r2SCAN+rVV10 run on In2Se3-tet on ZrNI finished: interlayer binding energy per unit area = 13.2 meV Å⁻², van der Waals gap = 3.66 angstrom, interface dipole Δ = 0.0638 eV
r2SCAN+rVV10 run on HfSe2/WSe2 vdW heterojunction finished: interlayer binding energy per unit area = 15.5 meV Å⁻², van der Waals gap = 3.54 angstrom, interface dipole Δ = 0.0463 eV